Relaxed structures from a DFT study of the etch step *Al + *OH + HF(g) + NH3(g) → *Al-F + H2O(g) + NH3(g) (HF turning OH into H2O, with NH3 as the proton's relay) on AlN(10-10), with one OH on each top Al and one H on each top N

They can include metastable forms, forms that only their symmetry keeps from distorting, and reference structures, such as a clean host or a free molecule. Many lattices were held, and may come from another functional. Learned potentials proposed many of the starting structures, and made any amorphous part.

A slab (48 Al, 1 F, 28 H, 49 N and 12 O atoms), relaxed in r2SCAN+rVV10 with the first 66 atoms held:
138
Lattice="10.556 0 0 -4.6852 8.7729 0 0 0 27.5" pbc="T T F"
H 3.759 1.331 6
H 6.495 2.793 6.001
H -1.322 4.256 6
H 1.415 5.717 6.001
H 4.154 7.18 6
H -3.665 8.642 6.001
O 1.744 0.235 6.521
O 4.482 1.697 6.521
O 7.219 3.159 6.521
O -0.599 4.622 6.521
O 2.139 6.083 6.521
O 4.877 7.546 6.521
H 8.129 1.276 7.295
H 0.311 2.738 7.295
H 3.049 4.2 7.295
H 5.787 5.662 7.295
H -2.032 7.125 7.295
H 0.706 8.587 7.295
Al 1.382 0.71 8.15
N 8.305 0.917 8.241
Al 4.12 2.172 8.15
N 0.487 2.38 8.241
Al 6.857 3.634 8.15
N 3.225 3.842 8.241
Al -0.961 5.096 8.15
N 5.963 5.304 8.241
Al 1.777 6.558 8.15
N -1.856 6.766 8.241
Al 4.515 8.021 8.15
N 0.882 8.228 8.241
Al 6.636 0.75 9.088
N 3.014 0.944 9.072
Al -1.182 2.212 9.088
N 5.751 2.406 9.072
Al 1.556 3.675 9.088
N 8.489 3.868 9.072
Al 4.293 5.137 9.088
N 0.671 5.33 9.072
Al -3.525 6.599 9.088
N 3.409 6.792 9.072
Al -0.787 8.061 9.088
N -4.409 8.254 9.072
Al 0 -0.001 10.861
N 6.924 0.212 10.868
Al 2.738 1.462 10.861
N -0.894 1.675 10.868
Al 5.475 2.924 10.861
N 1.844 3.137 10.868
Al -2.343 4.386 10.861
N 4.582 4.599 10.868
Al 0.395 5.848 10.861
N -3.237 6.061 10.868
Al 3.133 7.31 10.861
N -0.499 7.523 10.868
Al 5.278 0.001 11.768
N 1.645 0.212 11.762
Al 8.015 1.463 11.768
N 4.383 1.675 11.762
Al 0.197 2.925 11.768
N 7.121 3.137 11.762
Al 2.935 4.387 11.768
N -0.697 4.599 11.762
Al 5.673 5.849 11.768
N 2.041 6.061 11.762
Al -2.145 7.311 11.768
N 4.778 7.523 11.762
Al 1.366 0.73 13.548
Al 4.11 2.196 13.545
N 3.211 3.867 13.549
Al 4.5 8.042 13.549
N 8.298 0.947 13.561
N 0.468 2.404 13.561
Al 6.848 3.657 13.555
Al -0.977 5.117 13.555
N 5.957 5.332 13.559
Al 1.762 6.58 13.55
N -1.872 6.789 13.56
N 0.871 8.253 13.552
N 3.02 0.941 14.431
N 5.756 2.404 14.443
Al 1.564 3.658 14.446
Al 4.303 5.119 14.443
N 3.407 6.791 14.444
N 6.145 8.253 14.449
Al 6.648 0.731 14.45
Al 9.383 2.194 14.478
N -2.065 3.87 14.471
N 0.669 5.329 14.452
Al -3.512 6.578 14.472
Al -0.774 8.038 14.45
Al 10.528 0.019 16.223
N 6.921 0.215 16.229
Al 2.73 1.493 16.195
Al 5.467 2.941 16.221
N 1.844 3.144 16.223
N 4.583 4.588 16.213
Al 0.389 5.862 16.235
Al 3.123 7.336 16.225
N -0.496 7.516 16.236
N 9.654 1.68 16.286
Al -2.35 4.402 16.258
N -3.228 6.062 16.28
N 1.653 0.202 17.025
N 4.393 1.644 17.058
N 7.121 3.121 17.092
Al 2.956 4.366 17.137
N -0.674 4.57 17.115
N 2.062 6.034 17.072
N 4.788 7.499 17.054
Al 0.606 8.751 17.148
Al 8.002 1.435 17.205
Al 0.231 2.895 17.188
Al 5.659 5.82 17.154
Al -2.128 7.319 17.167
H 1.493 0.597 17.955
H 4.192 1.991 18.004
H 1.883 6.375 18.026
H 6.939 3.422 18.058
H -0.85 4.898 18.072
H 4.66 7.711 18.064
O 0.692 2.404 18.809
O 3.138 3.774 18.768
O 5.702 5.294 18.805
O 0.777 8.182 18.785
O 8.007 1.046 18.874
O -1.834 7.07 18.871
H 1.482 2.9 19.102
H -0.939 7.343 19.146
H 3.881 4.179 19.238
H 8.511 0.347 19.326
H 1.485 8.617 19.282
H 5.473 5.994 19.439
F 4.732 7.704 19.83
H 0.958 0.924 19.912
H -2.922 8.177 19.901
H 5.901 8.259 20.183
N -3.66 8.758 20.351
H 1.221 0.083 21.341

A slab (48 Al, 1 F, 28 H, 49 N and 12 O atoms), relaxed in r2SCAN+rVV10 with the first 66 atoms held:
138
Lattice="10.556 0 0 -4.6852 8.7729 0 0 0 27.5" pbc="T T F"
H 3.759 1.331 6
H 6.495 2.793 6.001
H -1.322 4.256 6
H 1.415 5.717 6.001
H 4.154 7.18 6
H -3.665 8.642 6.001
O 1.744 0.235 6.521
O 4.482 1.697 6.521
O 7.219 3.159 6.521
O -0.599 4.622 6.521
O 2.139 6.083 6.521
O 4.877 7.546 6.521
H 8.129 1.276 7.295
H 0.311 2.738 7.295
H 3.049 4.2 7.295
H 5.787 5.662 7.295
H -2.032 7.125 7.295
H 0.706 8.587 7.295
Al 1.382 0.71 8.15
N 8.305 0.917 8.241
Al 4.12 2.172 8.15
N 0.487 2.38 8.241
Al 6.857 3.634 8.15
N 3.225 3.842 8.241
Al -0.961 5.096 8.15
N 5.963 5.304 8.241
Al 1.777 6.558 8.15
N -1.856 6.766 8.241
Al 4.515 8.021 8.15
N 0.882 8.228 8.241
Al 6.636 0.75 9.088
N 3.014 0.944 9.072
Al -1.182 2.212 9.088
N 5.751 2.406 9.072
Al 1.556 3.675 9.088
N 8.489 3.868 9.072
Al 4.293 5.137 9.088
N 0.671 5.33 9.072
Al -3.525 6.599 9.088
N 3.409 6.792 9.072
Al -0.787 8.061 9.088
N -4.409 8.254 9.072
Al 0 -0.001 10.861
N 6.924 0.212 10.868
Al 2.738 1.462 10.861
N -0.894 1.675 10.868
Al 5.475 2.924 10.861
N 1.844 3.137 10.868
Al -2.343 4.386 10.861
N 4.582 4.599 10.868
Al 0.395 5.848 10.861
N -3.237 6.061 10.868
Al 3.133 7.31 10.861
N -0.499 7.523 10.868
Al 5.278 0.001 11.768
N 1.645 0.212 11.762
Al 8.015 1.463 11.768
N 4.383 1.675 11.762
Al 0.197 2.925 11.768
N 7.121 3.137 11.762
Al 2.935 4.387 11.768
N -0.697 4.599 11.762
Al 5.673 5.849 11.768
N 2.041 6.061 11.762
Al -2.145 7.311 11.768
N 4.778 7.523 11.762
Al 1.371 0.727 13.549
Al 4.107 2.198 13.547
Al 6.845 3.66 13.549
Al -0.979 5.121 13.548
Al 4.502 8.038 13.547
N 8.296 0.942 13.554
N 0.477 2.404 13.554
N 3.216 3.875 13.557
N 5.955 5.331 13.557
Al 1.758 6.583 13.55
N -1.872 6.791 13.559
N 0.859 8.253 13.566
Al 6.645 0.737 14.441
N 3.02 0.942 14.439
N 5.753 2.412 14.448
Al 1.565 3.666 14.443
N -2.058 3.86 14.448
N 3.406 6.791 14.439
N 6.148 8.247 14.444
Al -1.167 2.19 14.45
Al 4.315 5.125 14.471
N 0.661 5.338 14.457
Al 7.047 6.568 14.478
Al -0.792 8.031 14.482
Al 10.54 0.008 16.214
N 6.932 0.21 16.22
Al 2.733 1.5 16.201
N -0.892 1.672 16.247
Al 5.463 2.987 16.221
N 1.841 3.147 16.218
Al -2.352 4.404 16.221
Al 0.361 5.881 16.235
Al 3.123 7.318 16.213
N 4.593 4.638 16.258
N -3.215 6.041 16.253
N -0.544 7.523 16.297
N 1.652 0.241 17.047
Al 5.293 0.005 17.103
Al 8.021 1.438 17.137
N 4.402 1.67 17.055
Al 0.225 2.89 17.146
N 7.144 3.103 17.064
Al 2.947 4.371 17.14
N -0.683 4.564 17.099
N 2.041 6.04 17.067
N 4.767 7.507 17.075
Al 5.742 5.875 17.332
Al -2.245 7.313 17.32
H 1.413 0.625 17.968
H 4.198 2.005 18.004
H 6.904 3.425 18.009
H 1.881 6.374 18.022
H 4.581 7.904 18.004
H -0.827 4.837 18.075
F -3.649 6.906 18.538
O 8.195 0.904 18.798
O 0.503 2.395 18.81
O 2.992 3.765 18.782
O 5.504 4.861 18.795
O 0.951 8.319 18.768
O -1.35 7.328 18.984
H -0.406 7.67 19.087
H 1.284 2.872 19.151
H 3.808 4.087 19.203
H 1.73 8.715 19.188
H 8.879 1.339 19.32
H 5.967 5.23 19.551
H -1.929 7.842 19.66
H 1.344 0.805 20.083
N 1.755 0.013 20.583
H -3.699 8.158 20.795
H 2.115 0.37 21.462

A slab (48 Al, 1 F, 28 H, 49 N and 12 O atoms), relaxed in r2SCAN+rVV10 with the first 66 atoms held:
138
Lattice="10.556 0 0 -4.6852 8.7729 0 0 0 27.5" pbc="T T F"
H 3.759 1.331 6
H 6.495 2.793 6.001
H -1.322 4.256 6
H 1.415 5.717 6.001
H 4.154 7.18 6
H -3.665 8.642 6.001
O 1.744 0.235 6.521
O 4.482 1.697 6.521
O 7.219 3.159 6.521
O -0.599 4.622 6.521
O 2.139 6.083 6.521
O 4.877 7.546 6.521
H 8.129 1.276 7.295
H 0.311 2.738 7.295
H 3.049 4.2 7.295
H 5.787 5.662 7.295
H -2.032 7.125 7.295
H 0.706 8.587 7.295
Al 1.382 0.71 8.15
N 8.305 0.917 8.241
Al 4.12 2.172 8.15
N 0.487 2.38 8.241
Al 6.857 3.634 8.15
N 3.225 3.842 8.241
Al -0.961 5.096 8.15
N 5.963 5.304 8.241
Al 1.777 6.558 8.15
N -1.856 6.766 8.241
Al 4.515 8.021 8.15
N 0.882 8.228 8.241
Al 6.636 0.75 9.088
N 3.014 0.944 9.072
Al -1.182 2.212 9.088
N 5.751 2.406 9.072
Al 1.556 3.675 9.088
N 8.489 3.868 9.072
Al 4.293 5.137 9.088
N 0.671 5.33 9.072
Al -3.525 6.599 9.088
N 3.409 6.792 9.072
Al -0.787 8.061 9.088
N -4.409 8.254 9.072
Al 0 -0.001 10.861
N 6.924 0.212 10.868
Al 2.738 1.462 10.861
N -0.894 1.675 10.868
Al 5.475 2.924 10.861
N 1.844 3.137 10.868
Al -2.343 4.386 10.861
N 4.582 4.599 10.868
Al 0.395 5.848 10.861
N -3.237 6.061 10.868
Al 3.133 7.31 10.861
N -0.499 7.523 10.868
Al 5.278 0.001 11.768
N 1.645 0.212 11.762
Al 8.015 1.463 11.768
N 4.383 1.675 11.762
Al 0.197 2.925 11.768
N 7.121 3.137 11.762
Al 2.935 4.387 11.768
N -0.697 4.599 11.762
Al 5.673 5.849 11.768
N 2.041 6.061 11.762
Al -2.145 7.311 11.768
N 4.778 7.523 11.762
Al 4.5 8.042 13.548
Al 1.371 0.732 13.551
N 8.292 0.943 13.552
Al 4.105 2.191 13.553
N 0.477 2.405 13.552
Al 6.843 3.657 13.552
N 3.213 3.867 13.558
Al -0.974 5.119 13.551
N 5.946 5.328 13.556
Al 1.764 6.58 13.552
N -1.862 6.794 13.557
N 0.869 8.254 13.561
Al -1.17 2.193 14.448
N -2.065 3.866 14.448
Al -3.513 6.583 14.44
N 3.412 6.788 14.447
N -4.409 8.255 14.443
Al 6.646 0.735 14.452
N 3.018 0.937 14.454
N 5.75 2.409 14.455
Al 1.565 3.655 14.452
Al 4.303 5.113 14.463
N 0.671 5.332 14.454
Al -0.772 8.037 14.473
Al -0.011 0.021 16.223
N 6.929 0.222 16.23
Al 2.728 1.475 16.233
N -0.893 1.674 16.229
Al 5.463 2.938 16.239
N 1.844 3.129 16.227
Al -2.35 4.411 16.226
Al 0.388 5.866 16.238
N -3.236 6.063 16.213
Al 3.12 7.336 16.222
N 4.577 4.593 16.267
N -0.495 7.523 16.279
N 1.656 0.182 17.071
N 4.395 1.649 17.09
N 7.136 3.118 17.077
N -0.68 4.566 17.072
Al 5.693 5.842 17.126
N 2.06 6.038 17.069
N 4.789 7.499 17.063
Al 8.033 1.444 17.15
Al 0.211 2.892 17.15
Al 2.922 4.356 17.169
Al -2.147 7.282 17.177
Al 0.623 8.758 17.184
H 1.455 0.515 18.023
H 4.201 1.986 18.042
H 6.965 3.436 18.038
H -0.822 4.857 18.048
H 1.903 6.399 18.019
H 4.591 7.821 18.02
O 8.236 0.901 18.783
O 0.401 2.336 18.783
O 2.974 3.755 18.797
O 6.035 5.435 18.804
O -2.146 6.74 18.814
O 1.003 8.282 18.807
H 6.885 5.854 19.087
H 1.197 2.675 19.219
H 1.799 8.695 19.179
H 8.962 1.269 19.301
H -1.364 6.409 19.312
H 3.327 4.365 19.465
H 4.923 5.764 19.601
H 0.79 5.019 19.924
H 0.635 6.659 19.949
F 4.014 5.976 19.993
N 0.14 5.779 20.112
H -0.078 5.728 21.102

A slab (48 Al, 1 F, 28 H, 49 N and 12 O atoms), relaxed in r2SCAN+rVV10 with the first 66 atoms held:
138
Lattice="10.556 0 0 -4.6852 8.7729 0 0 0 27.5" pbc="T T F"
H 3.759 1.331 6
H 6.495 2.793 6.001
H -1.322 4.256 6
H 1.415 5.717 6.001
H 4.154 7.18 6
H -3.665 8.642 6.001
O 1.744 0.235 6.521
O 4.482 1.697 6.521
O 7.219 3.159 6.521
O -0.599 4.622 6.521
O 2.139 6.083 6.521
O 4.877 7.546 6.521
H 8.129 1.276 7.295
H 0.311 2.738 7.295
H 3.049 4.2 7.295
H 5.787 5.662 7.295
H -2.032 7.125 7.295
H 0.706 8.587 7.295
Al 1.382 0.71 8.15
N 8.305 0.917 8.241
Al 4.12 2.172 8.15
N 0.487 2.38 8.241
Al 6.857 3.634 8.15
N 3.225 3.842 8.241
Al -0.961 5.096 8.15
N 5.963 5.304 8.241
Al 1.777 6.558 8.15
N -1.856 6.766 8.241
Al 4.515 8.021 8.15
N 0.882 8.228 8.241
Al 6.636 0.75 9.088
N 3.014 0.944 9.072
Al -1.182 2.212 9.088
N 5.751 2.406 9.072
Al 1.556 3.675 9.088
N 8.489 3.868 9.072
Al 4.293 5.137 9.088
N 0.671 5.33 9.072
Al -3.525 6.599 9.088
N 3.409 6.792 9.072
Al -0.787 8.061 9.088
N -4.409 8.254 9.072
Al 0 -0.001 10.861
N 6.924 0.212 10.868
Al 2.738 1.462 10.861
N -0.894 1.675 10.868
Al 5.475 2.924 10.861
N 1.844 3.137 10.868
Al -2.343 4.386 10.861
N 4.582 4.599 10.868
Al 0.395 5.848 10.861
N -3.237 6.061 10.868
Al 3.133 7.31 10.861
N -0.499 7.523 10.868
Al 5.278 0.001 11.768
N 1.645 0.212 11.762
Al 8.015 1.463 11.768
N 4.383 1.675 11.762
Al 0.197 2.925 11.768
N 7.121 3.137 11.762
Al 2.935 4.387 11.768
N -0.697 4.599 11.762
Al 5.673 5.849 11.768
N 2.041 6.061 11.762
Al -2.145 7.311 11.768
N 4.778 7.523 11.762
Al 6.842 3.656 13.549
Al 4.501 8.043 13.55
Al 1.371 0.733 13.551
N 8.292 0.943 13.553
Al 4.105 2.193 13.554
N 0.48 2.408 13.557
N 3.21 3.866 13.562
Al -0.972 5.118 13.551
N 5.949 5.329 13.552
Al 1.761 6.578 13.55
N -1.864 6.793 13.556
N 0.869 8.254 13.559
Al -1.17 2.194 14.446
N 8.489 3.865 14.442
Al -3.514 6.58 14.445
N 3.408 6.79 14.444
N -4.406 8.254 14.445
Al 6.647 0.733 14.455
N 3.013 0.944 14.458
N 5.752 2.406 14.452
Al 1.568 3.651 14.473
Al 4.305 5.118 14.453
N 0.674 5.327 14.453
Al -0.775 8.043 14.462
Al -0.005 0.031 16.222
N 6.926 0.213 16.242
Al 2.727 1.476 16.244
N -0.894 1.68 16.224
Al 5.461 2.945 16.231
Al 8.202 4.402 16.218
N 4.587 4.606 16.24
Al 0.386 5.865 16.233
N 7.317 6.054 16.223
Al 3.114 7.327 16.218
N 1.843 3.133 16.275
N -0.495 7.522 16.253
N 1.66 0.179 17.078
N 4.4 1.648 17.08
N 7.135 3.109 17.077
N -0.692 4.58 17.062
Al 5.685 5.839 17.145
N 2.056 6.034 17.079
Al -2.142 7.277 17.146
N 4.787 7.505 17.052
Al 8.033 1.436 17.151
Al 0.192 2.908 17.181
Al 2.956 4.367 17.182
Al 0.606 8.754 17.17
H 4.196 2.003 18.025
H 6.956 3.435 18.033
H -0.871 4.906 18.021
H 1.852 6.39 18.023
H 4.591 7.871 17.989
H 1.53 0.415 18.077
O 8.336 0.946 18.805
O 3.279 3.834 18.792
O 5.952 5.424 18.824
O -2.035 6.639 18.764
O 0.861 8.204 18.792
O 0.144 2.493 18.851
H 9.086 1.493 19.121
H 6.85 5.694 19.097
H 4.016 4.222 19.275
H 1.507 8.669 19.334
H 0.83 2.06 19.376
H -1.675 7.205 19.455
F 1.558 0.405 19.956
H 5.451 6.974 20.033
H 4.603 8.404 20.119
H -4.018 8.599 20.212
N 5.414 7.897 20.482
H 5.286 7.761 21.479

A slab (48 Al, 1 F, 28 H, 49 N and 12 O atoms), relaxed in r2SCAN+rVV10 with the first 66 atoms held:
138
Lattice="10.556 0 0 -4.6852 8.7729 0 0 0 27.5" pbc="T T F"
H 3.759 1.331 6
H 6.495 2.793 6.001
H -1.322 4.256 6
H 1.415 5.717 6.001
H 4.154 7.18 6
H -3.665 8.642 6.001
O 1.744 0.235 6.521
O 4.482 1.697 6.521
O 7.219 3.159 6.521
O -0.599 4.622 6.521
O 2.139 6.083 6.521
O 4.877 7.546 6.521
H 8.129 1.276 7.295
H 0.311 2.738 7.295
H 3.049 4.2 7.295
H 5.787 5.662 7.295
H -2.032 7.125 7.295
H 0.706 8.587 7.295
Al 1.382 0.71 8.15
N 8.305 0.917 8.241
Al 4.12 2.172 8.15
N 0.487 2.38 8.241
Al 6.857 3.634 8.15
N 3.225 3.842 8.241
Al -0.961 5.096 8.15
N 5.963 5.304 8.241
Al 1.777 6.558 8.15
N -1.856 6.766 8.241
Al 4.515 8.021 8.15
N 0.882 8.228 8.241
Al 6.636 0.75 9.088
N 3.014 0.944 9.072
Al -1.182 2.212 9.088
N 5.751 2.406 9.072
Al 1.556 3.675 9.088
N 8.489 3.868 9.072
Al 4.293 5.137 9.088
N 0.671 5.33 9.072
Al -3.525 6.599 9.088
N 3.409 6.792 9.072
Al -0.787 8.061 9.088
N -4.409 8.254 9.072
Al 0 -0.001 10.861
N 6.924 0.212 10.868
Al 2.738 1.462 10.861
N -0.894 1.675 10.868
Al 5.475 2.924 10.861
N 1.844 3.137 10.868
Al -2.343 4.386 10.861
N 4.582 4.599 10.868
Al 0.395 5.848 10.861
N -3.237 6.061 10.868
Al 3.133 7.31 10.861
N -0.499 7.523 10.868
Al 5.278 0.001 11.768
N 1.645 0.212 11.762
Al 8.015 1.463 11.768
N 4.383 1.675 11.762
Al 0.197 2.925 11.768
N 7.121 3.137 11.762
Al 2.935 4.387 11.768
N -0.697 4.599 11.762
Al 5.673 5.849 11.768
N 2.041 6.061 11.762
Al -2.145 7.311 11.768
N 4.778 7.523 11.762
Al -0.974 5.118 13.549
Al 1.369 0.732 13.551
N 8.291 0.942 13.556
Al 4.106 2.194 13.552
N 0.474 2.403 13.552
Al 6.843 3.655 13.552
N 3.216 3.869 13.557
N 5.949 5.329 13.559
Al 1.766 6.58 13.551
N -1.865 6.793 13.554
Al 4.5 8.041 13.552
N 0.872 8.255 13.555
Al 1.565 3.655 14.448
N -2.064 3.864 14.447
N 0.671 5.33 14.446
Al -3.512 6.582 14.447
Al 6.646 0.733 14.456
N 3.018 0.94 14.45
Al -1.17 2.19 14.455
N 5.75 2.408 14.456
Al 4.304 5.116 14.467
N 3.411 6.79 14.453
Al -0.772 8.042 14.454
N -4.408 8.254 14.45
Al 10.542 0.019 16.232
N 6.918 0.218 16.24
Al 2.726 1.483 16.228
N 9.657 1.673 16.244
Al 5.464 2.941 16.239
N 1.842 3.131 16.219
Al -2.345 4.404 16.222
Al 0.389 5.866 16.226
N -3.224 6.061 16.228
Al 3.12 7.335 16.233
N -0.493 7.525 16.244
N 4.586 4.597 16.268
N 1.661 0.183 17.073
N 4.392 1.655 17.092
N 7.136 3.122 17.078
N -0.676 4.569 17.069
Al 5.698 5.84 17.144
N 2.056 6.036 17.067
Al -2.13 7.294 17.145
N 4.79 7.497 17.074
Al 8.023 1.442 17.164
Al 0.216 2.896 17.16
Al 2.929 4.354 17.173
Al 0.604 8.753 17.17
H 1.451 0.534 18.018
H 4.201 1.992 18.045
H 6.962 3.428 18.042
H -0.865 4.907 18.021
H 1.871 6.363 18.023
H 4.605 7.798 18.043
O 8.118 0.887 18.796
O 0.411 2.312 18.779
O 3.047 3.793 18.797
O 6.093 5.491 18.828
O -1.942 6.698 18.773
O 0.824 8.202 18.808
H 6.987 5.802 19.077
H 1.172 2.691 19.241
H -1.3 7.129 19.348
H 1.571 8.629 19.255
H 8.845 1.15 19.37
H 2.763 4.434 19.493
H 5.26 6.327 19.671
F 4.696 7.025 20.11
H 1.375 6.438 20.281
N 2.101 5.785 20.568
H 2.959 6.328 20.665
H 1.849 5.443 21.489
